Relaxed structures from a DFT study of Tc on Zn's site in ZnO (P63mc)

They can include metastable forms and reference structures, such as a clean host or a free molecule. Learned potentials proposed many of the starting structures, and made any amorphous part.

A periodic cell (O150TcZn149, charge +3, net moment 2 μB), relaxed in DD-r2SCAN (23.1% exact exchange):
300
Lattice="16.1289 0 0 -8.0644 13.968 0 0 0 15.5288" pbc="T T T"
Zn 1.612 4.68 0.008
Zn -1.592 10.231 0.008
Zn 4.817 10.231 0.008
Zn -0.13 1.961 0.089
Zn 3.355 1.961 0.089
Zn -4.819 10.082 0.089
Zn 8.043 10.082 0.089
Zn -3.076 13.1 0.089
Zn 6.301 13.1 0.089
O -6.452 13.037 1.694
O -0.002 1.853 2.008
O 3.227 1.853 2.008
O 6.445 1.859 1.96
O 9.677 1.86 1.954
O 12.908 1.859 1.96
O 1.612 4.648 1.97
O -1.609 4.65 1.96
O 4.833 4.65 1.96
O 8.062 4.657 1.954
O 11.291 4.657 1.954
O -0.002 7.449 1.959
O 3.227 7.449 1.959
O -3.229 7.457 1.96
O 6.454 7.457 1.96
O 9.677 7.456 1.96
O -4.849 10.247 2.008
O -1.62 10.247 1.97
O 1.612 10.245 1.959
O 4.845 10.247 1.97
O 8.073 10.247 2.008
O -3.234 13.043 2.008
O -0.008 13.036 1.96
O 3.233 13.036 1.96
O 6.458 13.043 2.008
Zn 1.612 0.946 2.604
Zn 4.865 0.947 2.644
Zn 8.07 0.933 2.586
Zn 11.283 0.933 2.586
Zn 14.489 0.947 2.644
Zn 6.455 3.73 2.586
Zn 9.677 3.725 2.577
Zn 12.898 3.73 2.586
Zn -0.002 3.751 2.619
Zn 3.226 3.751 2.619
Zn -1.613 6.519 2.584
Zn 1.612 6.525 2.585
Zn 4.837 6.519 2.584
Zn 8.062 6.512 2.586
Zn 11.292 6.512 2.586
Zn -3.204 9.298 2.619
Zn 0.005 9.309 2.585
Zn 3.219 9.309 2.585
Zn 6.429 9.298 2.619
Zn 9.677 9.281 2.644
Zn -4.826 12.098 2.604
Zn -1.59 12.093 2.619
Zn 1.612 12.105 2.584
Zn 4.815 12.093 2.619
Zn 8.051 12.098 2.604
O 8.061 0.93 4.55
O 11.292 0.93 4.55
O 6.449 3.723 4.55
O 9.677 3.725 4.543
O 12.904 3.723 4.55
O -1.615 6.518 4.549
O 4.839 6.518 4.549
O 8.064 6.521 4.55
O 11.289 6.521 4.55
O 1.612 12.107 4.549
O 1.612 0.897 4.556
O 4.837 0.931 4.591
O 14.516 0.931 4.591
O 0.003 3.721 4.573
O 3.221 3.721 4.573
O 1.612 6.517 4.55
O -3.228 9.317 4.573
O -0.002 9.313 4.55
O 3.226 9.313 4.55
O 6.452 9.317 4.573
O 9.677 9.313 4.591
O -4.869 12.123 4.556
O -1.619 12.104 4.573
O 4.843 12.104 4.573
O 8.094 12.123 4.556
Zn -0.001 1.867 5.187
Zn 3.225 1.867 5.187
Zn 6.466 1.871 5.187
Zn 9.677 1.865 5.167
Zn 12.888 1.871 5.187
Zn -1.62 4.66 5.178
Zn 1.612 4.668 5.189
Zn 4.845 4.66 5.178
Zn 8.066 4.655 5.167
Zn 11.287 4.655 5.167
Zn -3.226 7.442 5.178
Zn -0.001 7.45 5.169
Zn 3.225 7.45 5.169
Zn 6.451 7.442 5.178
Zn 9.677 7.432 5.187
Zn -4.835 10.241 5.187
Zn -1.603 10.237 5.189
Zn 1.612 10.243 5.169
Zn 4.827 10.237 5.189
Zn 8.06 10.241 5.187
Zn -3.222 13.034 5.187
Zn 0.006 13.041 5.178
Zn 3.218 13.041 5.178
Zn 6.447 13.034 5.187
Zn -6.452 13.037 5.271
O 9.677 1.864 7.135
O -1.618 4.657 7.145
O 4.842 4.657 7.145
O 8.065 4.655 7.135
O 11.288 4.655 7.135
O -3.228 7.445 7.145
O -0.001 7.449 7.137
O 3.226 7.449 7.137
O 6.452 7.445 7.145
O 1.612 10.244 7.137
O 0.002 13.04 7.145
O 3.222 13.04 7.145
O -0.004 1.866 7.159
O 3.228 1.866 7.159
O 6.455 1.865 7.153
O 12.898 1.865 7.153
O 1.612 4.656 7.155
O 9.677 7.445 7.153
O -4.838 10.239 7.159
O -1.614 10.243 7.155
O 4.838 10.243 7.155
O 8.062 10.239 7.159
O -3.221 13.038 7.159
O 6.446 13.038 7.159
O -6.452 13.037 7.274
Zn 4.853 0.94 7.761
Zn 8.072 0.934 7.759
Zn 11.281 0.934 7.759
Zn 14.5 0.94 7.761
Zn 1.612 0.996 7.762
Zn -0.008 3.745 7.762
Zn 3.233 3.745 7.762
Zn 6.458 3.731 7.759
Zn 9.677 3.725 7.751
Zn 12.896 3.731 7.759
Zn -1.61 6.52 7.755
Zn 1.612 6.526 7.756
Zn 4.835 6.52 7.755
Zn 8.062 6.51 7.759
Zn 11.292 6.51 7.759
Zn -3.213 9.296 7.762
Zn 0.006 9.308 7.756
Zn 3.218 9.308 7.756
Zn 6.437 9.296 7.762
Zn 9.677 9.295 7.761
Zn -4.783 12.073 7.762
Zn -1.593 12.102 7.762
Zn 1.612 12.102 7.755
Zn 4.817 12.102 7.762
Zn 8.008 12.073 7.762
O 4.84 0.932 9.742
O 8.065 0.93 9.732
O 11.288 0.93 9.732
O 14.514 0.932 9.742
O -0.001 3.73 9.738
O 3.225 3.73 9.738
O 6.45 3.727 9.732
O 9.677 3.725 9.724
O 12.903 3.727 9.732
O -1.61 6.52 9.727
O 1.612 6.52 9.727
O 4.835 6.52 9.727
O 8.062 6.518 9.732
O 11.291 6.518 9.732
O -3.222 9.309 9.738
O 0.001 9.311 9.727
O 3.223 9.311 9.727
O 6.447 9.309 9.738
O 9.677 9.31 9.742
O -1.609 12.103 9.738
O 1.612 12.102 9.727
O 4.833 12.103 9.738
O 1.612 0.952 9.792
O -4.821 12.095 9.792
O 8.046 12.095 9.792
Zn -6.452 13.037 9.913
Zn -0.038 1.893 10.347
Zn 3.263 1.893 10.347
Zn 6.469 1.873 10.341
Zn 9.677 1.867 10.339
Zn 12.885 1.873 10.341
Zn -1.622 4.666 10.339
Zn 1.612 4.67 10.341
Zn 4.846 4.666 10.339
Zn 8.068 4.654 10.339
Zn 11.285 4.654 10.339
Zn -3.222 7.437 10.339
Zn 6.446 7.437 10.339
Zn 9.677 7.429 10.341
Zn 0.002 7.451 10.339
Zn 3.223 7.451 10.339
Zn -4.831 10.196 10.347
Zn -1.601 10.236 10.341
Zn 1.612 10.24 10.339
Zn 4.826 10.236 10.341
Zn 8.056 10.195 10.347
Zn 0.012 13.039 10.339
Zn 3.212 13.039 10.339
Zn -3.181 13.054 10.347
Zn 6.406 13.054 10.347
O -0.009 1.857 12.342
O 3.233 1.857 12.342
O 6.453 1.864 12.32
O 9.677 1.865 12.313
O 12.9 1.864 12.32
O 1.612 4.65 12.319
O -1.617 4.654 12.315
O 4.841 4.654 12.315
O 8.066 4.655 12.313
O 11.287 4.655 12.313
O -3.229 7.448 12.315
O -0.001 7.449 12.312
O 3.225 7.449 12.312
O 6.454 7.448 12.315
O 9.677 7.447 12.32
O -4.848 10.239 12.342
O -1.619 10.246 12.319
O 1.612 10.244 12.312
O 4.843 10.246 12.319
O 8.073 10.239 12.342
O -3.227 13.047 12.342
O 0 13.04 12.315
O 3.225 13.04 12.315
O 6.451 13.047 12.342
Zn 1.612 1.017 12.835
Zn -4.765 12.063 12.835
Zn 7.989 12.063 12.835
Zn 4.868 0.949 12.944
Zn 8.074 0.934 12.926
Zn 11.279 0.934 12.926
Zn 14.485 0.949 12.944
Zn 6.459 3.732 12.926
Zn 9.677 3.725 12.928
Zn 12.895 3.732 12.926
Zn -0.008 3.757 12.929
Zn 3.233 3.757 12.929
Zn -1.61 6.521 12.921
Zn 1.612 6.526 12.924
Zn 4.834 6.521 12.921
Zn 8.061 6.508 12.926
Zn 11.292 6.508 12.926
Zn -3.203 9.29 12.929
Zn 0.006 9.308 12.924
Zn 3.219 9.308 12.924
Zn 6.427 9.29 12.929
Zn 9.677 9.277 12.944
Zn -1.582 12.096 12.929
Zn 1.612 12.101 12.921
Zn 4.807 12.096 12.929
O -6.452 13.037 13.135
O 4.826 0.924 14.922
O 8.061 0.922 14.9
O 11.293 0.922 14.9
O 14.527 0.924 14.922
O 0.009 3.723 14.905
O 3.216 3.723 14.905
O 6.441 3.727 14.9
O 9.677 3.725 14.9
O 12.912 3.727 14.9
O -1.606 6.523 14.894
O 1.612 6.518 14.897
O 4.83 6.523 14.894
O 8.057 6.526 14.9
O 11.296 6.526 14.9
O -3.223 9.321 14.905
O -0.001 9.312 14.897
O 3.226 9.312 14.897
O 6.448 9.321 14.905
O 9.677 9.326 14.922
O -1.62 12.098 14.905
O 1.612 12.097 14.894
O 4.844 12.098 14.905
O 1.612 0.882 15.059
O -4.882 12.13 15.059
O 8.106 12.13 15.059
Tc -6.452 13.037 15.245
Zn 6.487 1.883 15.527
Zn 9.677 1.864 15.516
Zn 12.866 1.883 15.527
Zn -1.622 4.678 15.523
Zn 4.846 4.678 15.523
Zn 8.065 4.655 15.516
Zn 11.288 4.655 15.516
Zn -3.211 7.431 15.523
Zn 6.436 7.431 15.523
Zn 9.677 7.408 15.527
Zn 0.006 7.453 15.52
Zn 3.218 7.453 15.52
Zn 1.612 10.236 15.52
Zn 0.023 13.033 15.523
Zn 3.202 13.033 15.523

A periodic cell (O150TcZn149, charge +2, net moment 1 μB), relaxed in DD-r2SCAN (23.1% exact exchange):
300
Lattice="16.1289 0 0 -8.0644 13.968 0 0 0 15.5288" pbc="T T T"
Zn 12.878 1.877 -0.001
Zn 1.61 4.671 0.005
Zn -3.213 7.429 -0.001
Zn -1.594 10.232 0.008
Zn 4.824 10.238 0.005
Zn 0.024 13.036 -0.001
Zn -0.082 1.922 0.069
Zn 3.286 1.921 0.06
Zn -4.817 10.104 0.077
Zn 8.044 10.161 0.06
Zn -3.094 13.087 0.077
Zn 6.358 13.078 0.069
O -6.448 13.034 1.753
O -0.004 1.856 2.005
O 3.226 1.856 1.997
O 6.445 1.86 1.963
O 9.675 1.862 1.959
O 12.903 1.862 1.964
O -1.61 4.652 1.964
O 1.611 4.652 1.969
O 4.833 4.652 1.963
O 8.061 4.658 1.958
O 11.289 4.658 1.959
O -0.002 7.449 1.962
O 3.226 7.449 1.962
O -3.227 7.455 1.965
O 6.452 7.456 1.963
O 9.676 7.456 1.963
O -4.842 10.243 2.005
O -1.616 10.245 1.972
O 1.613 10.245 1.962
O 4.841 10.246 1.969
O 8.07 10.246 1.997
O -3.227 13.04 2.005
O -0.006 13.035 1.965
O 3.231 13.036 1.964
O 6.455 13.042 2.006
Zn 1.613 0.905 2.57
Zn 4.853 0.944 2.627
Zn 8.066 0.933 2.585
Zn 11.284 0.933 2.585
Zn 14.495 0.943 2.627
Zn 0 3.739 2.609
Zn 3.223 3.738 2.607
Zn 6.452 3.728 2.585
Zn 9.675 3.726 2.579
Zn 12.898 3.729 2.585
Zn -1.612 6.517 2.586
Zn 1.613 6.522 2.585
Zn 4.837 6.519 2.584
Zn 8.061 6.516 2.585
Zn 11.29 6.516 2.585
Zn -3.209 9.303 2.615
Zn 0.006 9.308 2.586
Zn 3.222 9.31 2.585
Zn 6.438 9.307 2.607
Zn 9.673 9.293 2.627
Zn -4.855 12.115 2.583
Zn -1.597 12.095 2.615
Zn 1.614 12.105 2.586
Zn 4.826 12.098 2.609
Zn 8.087 12.118 2.57
O 1.612 0.903 4.544
O 9.676 3.725 4.547
O -4.861 12.118 4.55
O 8.089 12.12 4.544
O 4.838 0.931 4.582
O 8.062 0.931 4.552
O 11.289 0.931 4.552
O 14.514 0.932 4.583
O 0.002 3.723 4.57
O 3.222 3.722 4.568
O 6.45 3.724 4.551
O 12.902 3.725 4.552
O -1.614 6.518 4.553
O 1.613 6.518 4.552
O 4.839 6.518 4.552
O 8.064 6.52 4.551
O 11.289 6.52 4.552
O -3.226 9.315 4.574
O 0 9.312 4.553
O 3.226 9.312 4.552
O 6.452 9.316 4.568
O 9.677 9.313 4.582
O -1.616 12.104 4.574
O 1.612 12.107 4.553
O 4.841 12.104 4.57
Zn 0.004 1.863 5.171
Zn 3.219 1.863 5.172
Zn 6.46 1.869 5.182
Zn 9.676 1.865 5.169
Zn 12.891 1.869 5.182
Zn -1.619 4.658 5.175
Zn 1.613 4.665 5.182
Zn 4.842 4.658 5.174
Zn 8.065 4.656 5.168
Zn 11.287 4.655 5.169
Zn -3.227 7.443 5.177
Zn 0 7.449 5.171
Zn 3.225 7.449 5.17
Zn 6.451 7.445 5.174
Zn 9.676 7.439 5.182
Zn -4.837 10.246 5.178
Zn -1.604 10.238 5.186
Zn 1.613 10.243 5.171
Zn 4.831 10.239 5.182
Zn 8.06 10.248 5.172
Zn -6.453 13.037 5.239
Zn -3.227 13.033 5.178
Zn 0.005 13.041 5.177
Zn 3.221 13.04 5.175
Zn 6.453 13.033 5.171
O -0.001 1.864 7.148
O 3.226 1.865 7.149
O 6.454 1.864 7.15
O 9.676 1.864 7.139
O 12.898 1.865 7.15
O -1.618 4.656 7.144
O 4.841 4.656 7.144
O 8.064 4.656 7.138
O 11.288 4.656 7.139
O -3.228 7.445 7.146
O -0.001 7.449 7.14
O 3.225 7.45 7.139
O 6.452 7.447 7.144
O 9.676 7.446 7.15
O 1.613 10.244 7.14
O 8.062 10.241 7.149
O 0.003 13.04 7.146
O 3.223 13.04 7.144
O 6.449 13.037 7.148
O 1.612 4.656 7.15
O -4.837 10.241 7.155
O -1.612 10.242 7.154
O 4.838 10.243 7.151
O -6.451 13.036 7.238
O -3.224 13.036 7.155
Zn 4.847 0.939 7.755
Zn 8.07 0.934 7.76
Zn 11.283 0.934 7.76
Zn 14.505 0.937 7.753
Zn 1.612 0.979 7.754
Zn -0.006 3.737 7.757
Zn 3.23 3.738 7.758
Zn 6.455 3.729 7.759
Zn 9.676 3.725 7.755
Zn 12.897 3.729 7.76
Zn -1.611 6.519 7.757
Zn 1.613 6.523 7.758
Zn 4.836 6.52 7.755
Zn 8.062 6.512 7.759
Zn 11.29 6.512 7.76
Zn -3.216 9.299 7.759
Zn 0.006 9.308 7.759
Zn 3.221 9.309 7.758
Zn 6.442 9.301 7.758
Zn 9.675 9.301 7.755
Zn -4.798 12.082 7.76
Zn -1.597 12.103 7.759
Zn 1.614 12.103 7.757
Zn 4.824 12.104 7.757
Zn 8.022 12.082 7.754
O 4.838 0.933 9.735
O 8.064 0.931 9.733
O 11.288 0.931 9.732
O 14.515 0.932 9.732
O 0 3.728 9.732
O 3.225 3.729 9.733
O 6.45 3.726 9.732
O 9.676 3.725 9.727
O 12.902 3.726 9.732
O -1.61 6.519 9.729
O 1.613 6.519 9.729
O 4.835 6.52 9.727
O 8.062 6.519 9.732
O 11.29 6.519 9.733
O -3.22 9.308 9.734
O 0.002 9.31 9.73
O 3.225 9.311 9.729
O 6.447 9.311 9.733
O 9.675 9.311 9.735
O -1.607 12.103 9.734
O 1.614 12.102 9.729
O 4.835 12.104 9.732
O 1.612 0.946 9.774
O -4.826 12.098 9.786
O 8.051 12.099 9.774
Zn -6.454 13.038 10.004
Zn -0.031 1.886 10.348
Zn 3.253 1.887 10.35
Zn 6.462 1.87 10.344
Zn 9.677 1.866 10.343
Zn 12.891 1.869 10.343
Zn -1.619 4.662 10.341
Zn 1.611 4.665 10.343
Zn 4.843 4.664 10.341
Zn 8.066 4.655 10.342
Zn 11.286 4.654 10.343
Zn -3.222 7.438 10.342
Zn 0.002 7.449 10.343
Zn 6.447 7.442 10.341
Zn 9.676 7.436 10.344
Zn 3.224 7.45 10.342
Zn -4.832 10.198 10.344
Zn -1.603 10.237 10.343
Zn 1.614 10.241 10.343
Zn 4.83 10.24 10.343
Zn 8.056 10.207 10.35
Zn 0.012 13.039 10.342
Zn 3.218 13.039 10.341
Zn -3.184 13.053 10.344
Zn 6.415 13.051 10.348
O -0.012 1.864 12.329
O 3.232 1.864 12.332
O 6.45 1.863 12.321
O 9.675 1.865 12.316
O 12.901 1.863 12.319
O -1.617 4.654 12.315
O 1.611 4.652 12.319
O 4.84 4.657 12.315
O 8.064 4.656 12.315
O 11.287 4.656 12.316
O -3.227 7.444 12.316
O -0.001 7.449 12.315
O 3.226 7.449 12.315
O 6.452 7.448 12.315
O 9.676 7.45 12.321
O -4.839 10.227 12.331
O -1.615 10.244 12.32
O 1.613 10.244 12.315
O 4.841 10.247 12.319
O 8.066 10.236 12.332
O -3.212 13.045 12.331
O 0.004 13.041 12.316
O 3.225 13.041 12.315
O 6.444 13.046 12.329
Zn -4.761 12.061 12.838
Zn 4.855 0.945 12.944
Zn 8.07 0.934 12.931
Zn 11.282 0.935 12.93
Zn 14.495 0.943 12.946
Zn 1.609 1.023 12.899
Zn -0.009 3.748 12.934
Zn 6.455 3.73 12.929
Zn 9.676 3.726 12.931
Zn 12.896 3.729 12.93
Zn 3.231 3.751 12.932
Zn -1.61 6.517 12.928
Zn 1.613 6.523 12.929
Zn 4.835 6.52 12.928
Zn 8.061 6.512 12.929
Zn 11.29 6.512 12.931
Zn -3.203 9.289 12.933
Zn 0.007 9.308 12.929
Zn 3.222 9.309 12.929
Zn 6.432 9.294 12.932
Zn 9.673 9.291 12.944
Zn -1.582 12.097 12.933
Zn 1.616 12.103 12.928
Zn 4.814 12.101 12.934
Zn 7.982 12.063 12.899
O -6.44 13.03 13.029
O 4.819 0.924 14.92
O 8.056 0.926 14.904
O 11.289 0.927 14.903
O 14.52 0.929 14.921
O 0.004 3.719 14.908
O 3.217 3.72 14.906
O 6.442 3.726 14.902
O 9.674 3.726 14.903
O 12.906 3.728 14.903
O -1.606 6.517 14.9
O 1.614 6.517 14.9
O 4.834 6.521 14.9
O 8.058 6.525 14.902
O 11.29 6.528 14.904
O -3.217 9.31 14.907
O 0.002 9.31 14.901
O 3.228 9.312 14.9
O 6.451 9.322 14.906
O 9.674 9.332 14.92
O -1.607 12.098 14.907
O 1.617 12.1 14.9
O 4.845 12.104 14.908
O 1.592 0.926 14.991
O -4.812 12.09 15.012
O 8.058 12.126 14.991
Tc -6.394 13.003 15.191
Zn 6.467 1.878 15.527
Zn 9.674 1.865 15.519
Zn -1.618 4.665 15.527
Zn 4.84 4.669 15.526
Zn 8.062 4.657 15.519
Zn 11.286 4.658 15.519
Zn 0.005 7.45 15.523
Zn 6.441 7.442 15.526
Zn 9.671 7.428 15.527
Zn 3.222 7.452 15.523
Zn 1.615 10.238 15.523
Zn 3.215 13.037 15.527

A periodic cell (O150TcZn149, charge +1, net moment 4 μB), relaxed in DD-r2SCAN (23.1% exact exchange):
300
Lattice="16.1289 0 0 -8.0644 13.968 0 0 0 15.5288" pbc="T T T"
O 0.003 1.864 1.967
O 3.229 1.865 1.968
O 6.452 1.857 1.965
O 9.677 1.857 1.962
O 12.905 1.864 1.968
O 8.064 4.64 1.991
O -1.612 4.657 1.967
O 1.616 4.658 1.968
O 4.844 4.659 1.965
O 11.289 4.658 1.958
O -3.233 7.448 1.963
O -0.005 7.452 1.962
O 3.221 7.453 1.966
O 6.437 7.458 1.991
O 9.68 7.452 1.985
O -4.844 10.238 1.963
O -1.618 10.24 1.966
O 1.608 10.243 1.967
O 4.833 10.246 1.962
O 8.066 10.242 1.958
O -6.451 13.038 1.967
O -3.226 13.032 1.962
O -0.003 13.033 1.967
O 3.221 13.035 1.963
O 6.453 13.038 1.968
Zn 8.058 6.515 2.232
Zn 1.614 0.933 2.582
Zn 4.834 0.922 2.578
Zn 8.065 0.923 2.582
Zn 11.296 0.926 2.577
Zn 14.52 0.934 2.583
Zn 0.002 3.725 2.582
Zn 3.223 3.723 2.585
Zn 6.428 3.702 2.589
Zn 9.705 3.703 2.581
Zn 12.909 3.723 2.581
Zn -1.613 6.519 2.578
Zn 1.602 6.52 2.578
Zn 4.807 6.51 2.589
Zn 11.309 6.507 2.592
Zn -3.227 9.311 2.582
Zn -0.005 9.313 2.582
Zn 3.219 9.317 2.582
Zn 6.446 9.348 2.581
Zn 9.676 9.334 2.592
Zn -4.839 12.105 2.578
Zn -1.615 12.102 2.582
Zn 1.61 12.104 2.582
Zn 4.836 12.114 2.577
Zn 8.066 12.112 2.581
O 4.832 0.923 4.548
O 11.303 0.929 4.546
O 9.699 3.709 4.55
O -1.62 6.516 4.547
O 1.602 6.518 4.548
O 6.449 9.34 4.55
O -4.844 12.101 4.547
O 4.843 12.119 4.546
O 1.617 0.936 4.553
O 8.068 0.931 4.554
O 14.523 0.936 4.553
O 0.006 3.727 4.553
O 3.235 3.731 4.558
O 6.443 3.71 4.56
O 12.907 3.727 4.553
O 4.821 6.519 4.56
O 11.276 6.51 4.559
O -3.238 9.306 4.553
O -0.005 9.312 4.552
O 3.227 9.315 4.554
O 9.663 9.304 4.559
O -1.616 12.102 4.552
O 1.613 12.106 4.552
O 8.067 12.108 4.553
Zn 6.442 1.83 5.175
Zn 9.693 1.833 5.176
Zn 0.006 1.866 5.169
Zn 3.228 1.864 5.169
Zn 12.911 1.862 5.17
Zn 8.077 4.51 5.198
Zn 11.305 4.649 5.189
Zn -1.605 4.656 5.168
Zn 1.615 4.658 5.169
Zn 4.838 4.656 5.188
Zn -3.221 7.447 5.176
Zn -0.01 7.451 5.168
Zn 3.193 7.458 5.175
Zn 6.331 7.534 5.198
Zn 9.746 7.49 5.238
Zn -4.839 10.249 5.176
Zn -1.62 10.24 5.169
Zn 1.605 10.245 5.17
Zn 4.82 10.272 5.177
Zn 8.065 10.26 5.189
Zn -6.448 13.044 5.168
Zn -3.23 13.028 5.168
Zn -0.003 13.03 5.17
Zn 3.225 13.037 5.167
Zn 6.455 13.044 5.17
O 8.009 6.487 5.362
O 6.445 1.827 7.142
O 9.705 1.811 7.142
O 0.011 1.869 7.14
O 3.238 1.873 7.141
O 12.914 1.862 7.142
O -1.594 4.658 7.14
O 1.627 4.662 7.141
O -3.195 7.45 7.142
O -0.001 7.454 7.137
O 3.192 7.462 7.142
O -1.615 10.242 7.139
O 1.605 10.245 7.139
O -4.823 10.27 7.142
O 4.808 10.294 7.142
O -3.223 13.034 7.137
O -0.002 13.03 7.139
O 3.22 13.034 7.135
O 6.456 13.047 7.142
O -6.441 13.053 7.14
O 8.134 4.422 7.213
O 4.865 4.672 7.16
O 11.317 4.651 7.158
O 9.819 7.532 7.211
O 6.283 7.627 7.213
O 8.073 10.27 7.158
Tc 7.936 6.445 7.463
Zn 1.623 0.945 7.76
Zn 4.829 0.913 7.767
Zn 8.072 0.918 7.762
Zn 11.321 0.908 7.771
Zn 14.531 0.94 7.761
Zn 9.797 3.628 7.827
Zn 0.016 3.727 7.76
Zn 3.231 3.728 7.762
Zn 6.415 3.654 7.806
Zn 12.941 3.717 7.767
Zn -1.595 6.516 7.767
Zn 1.592 6.52 7.767
Zn 4.759 6.523 7.806
Zn 11.356 6.505 7.801
Zn -3.225 9.313 7.757
Zn -0.004 9.314 7.757
Zn 3.218 9.326 7.762
Zn 9.698 9.377 7.801
Zn 6.427 9.465 7.827
Zn -4.833 12.123 7.767
Zn -1.613 12.101 7.757
Zn 1.61 12.105 7.758
Zn 4.834 12.144 7.771
Zn 8.077 12.143 7.767
O 8.019 6.493 9.517
O 1.618 0.937 9.73
O 4.838 0.927 9.736
O 8.067 0.93 9.733
O 11.298 0.93 9.74
O 14.523 0.936 9.731
O 0.007 3.727 9.73
O 3.229 3.727 9.731
O 12.915 3.722 9.735
O -1.616 6.518 9.737
O 1.609 6.52 9.736
O -3.232 9.309 9.73
O -0.003 9.311 9.729
O 3.226 9.316 9.733
O -4.841 12.104 9.737
O -1.616 12.104 9.729
O 1.614 12.107 9.73
O 4.841 12.114 9.74
O 8.067 12.118 9.735
O 6.443 3.715 9.762
O 9.698 3.713 9.78
O 4.826 6.517 9.762
O 11.287 6.506 9.765
O 6.452 9.336 9.78
O 9.664 9.316 9.765
Zn 0.006 1.866 10.35
Zn 8.068 4.645 10.322
Zn 9.649 7.434 10.288
Zn 6.444 7.459 10.322
Zn -1.617 10.242 10.345
Zn 1.605 10.245 10.346
Zn -0.002 13.03 10.346
Zn 6.452 1.841 10.365
Zn 9.681 1.838 10.372
Zn 3.228 1.865 10.352
Zn 12.912 1.86 10.356
Zn 11.316 4.646 10.379
Zn -1.602 4.656 10.354
Zn 1.616 4.658 10.352
Zn 4.83 4.651 10.37
Zn -3.223 7.454 10.359
Zn -0.005 7.453 10.353
Zn 3.208 7.461 10.365
Zn -4.834 10.244 10.359
Zn 4.819 10.259 10.372
Zn 8.069 10.272 10.379
Zn -6.446 13.047 10.354
Zn -3.226 13.032 10.353
Zn 3.222 13.035 10.357
Zn 6.454 13.046 10.356
O 0.003 1.864 12.319
O 3.228 1.865 12.321
O 6.454 1.858 12.331
O 9.675 1.856 12.337
O 12.905 1.862 12.324
O -1.61 4.656 12.323
O 1.616 4.657 12.321
O 4.839 4.656 12.335
O 8.064 4.674 12.299
O 11.295 4.652 12.342
O -0.003 7.45 12.322
O 6.467 7.441 12.299
O 9.646 7.432 12.277
O -3.231 7.451 12.327
O 3.223 7.454 12.331
O -4.84 10.239 12.327
O -1.616 10.242 12.316
O 1.608 10.244 12.317
O 4.832 10.245 12.337
O 8.063 10.25 12.342
O -6.451 13.04 12.323
O -3.228 13.034 12.322
O -0.002 13.033 12.317
O 3.224 13.036 12.325
O 6.452 13.039 12.324
Zn 1.614 0.934 12.938
Zn 4.835 0.927 12.94
Zn 8.063 0.92 12.945
Zn 11.297 0.929 12.942
Zn 14.521 0.935 12.939
Zn 0.003 3.725 12.938
Zn 3.222 3.723 12.943
Zn 6.454 3.722 12.925
Zn 9.675 3.722 12.924
Zn 12.914 3.721 12.946
Zn -1.615 6.517 12.938
Zn 1.607 6.518 12.94
Zn 4.837 6.523 12.925
Zn 11.279 6.524 12.914
Zn -3.223 9.314 12.94
Zn -0.004 9.313 12.935
Zn 3.215 9.317 12.945
Zn 6.448 9.312 12.924
Zn 9.676 9.3 12.914
Zn -4.841 12.105 12.938
Zn -1.614 12.102 12.935
Zn 1.61 12.104 12.937
Zn 4.84 12.113 12.942
Zn 8.066 12.117 12.946
Zn 8.059 6.516 12.972
O 1.613 0.933 14.908
O 4.834 0.928 14.91
O 8.063 0.928 14.914
O 11.295 0.93 14.911
O 14.519 0.933 14.909
O 0.002 3.725 14.908
O 3.225 3.724 14.913
O 6.448 3.72 14.904
O 9.678 3.72 14.904
O 12.907 3.724 14.914
O -1.615 6.516 14.908
O 1.608 6.517 14.91
O 4.832 6.519 14.904
O 11.288 6.519 14.894
O -3.229 9.31 14.91
O -0.003 9.313 14.906
O 3.222 9.313 14.914
O 6.448 9.316 14.904
O 9.676 9.31 14.894
O -4.842 12.105 14.908
O -1.614 12.103 14.905
O 1.611 12.105 14.907
O 4.84 12.111 14.911
O 8.065 12.11 14.914
O 8.059 6.516 14.972
Zn 0.002 1.864 15.525
Zn 3.224 1.861 15.526
Zn 6.446 1.85 15.521
Zn 9.681 1.85 15.519
Zn 12.908 1.861 15.527
Zn 8.063 4.61 15.503
Zn -1.608 4.655 15.526
Zn 1.61 4.655 15.526
Zn 4.833 4.653 15.518
Zn 11.297 4.654 15.511
Zn -3.222 7.449 15.518
Zn -0.004 7.452 15.521
Zn 3.212 7.452 15.521
Zn 6.411 7.472 15.504
Zn 9.71 7.469 15.501
Zn -4.838 10.247 15.518
Zn -1.615 10.243 15.524
Zn 1.606 10.245 15.526
Zn 4.83 10.253 15.519
Zn 8.066 10.25 15.511
Zn -6.45 13.042 15.526
Zn -3.226 13.032 15.521
Zn -0.003 13.03 15.526
Zn 3.222 13.035 15.522
Zn 6.452 13.043 15.527
